DFT results

We ran r2SCAN on BN (space group F-43m) and found that its bulk modulus is 392 GPa. In experiments on it, the bulk modulus is 369 GPa (cubic).